DFT results

formula, space group, system, functional, remark, E(+/0) - E_VBM [eV], E_CBM - E(+/0) [eV], E(0/-) - E_VBM [eV], E_CBM - E(0/-) [eV]
Na3Tm2InSe6, C2/m, Sn on the In site, r2SCAN+rVV10 with HSE06 band edges, 4f levels left out, 1.13, 1.07, 1.27, 0.94